Simulation summary

| formula | space group | case | theory | result |
|---|---|---|---|---|
| K$_2$TeBr$_4$I$_2$ | I4/m | biaxially strained by -3% in the (001) plane | PET-MAD-S 1.6 (machine-learned potential) | V/N 35.7 Å³/atom |
| PbCO$_2$Cl | C2/m | biaxially strained by -2% in the (010) plane | MN15 | calculated E$_{gap}$ 6.10 eV |
| Sc$_5$Ga$_3$N$_8$ | P4mm | - | DFT (PBEsol) | calculated minimum direct band gap 0.297 eV |
| TiSi$_3$C$_4$ | R3m | - | rev-vdW-DF2 | calculated E$_{gap}$ 1.15 eV |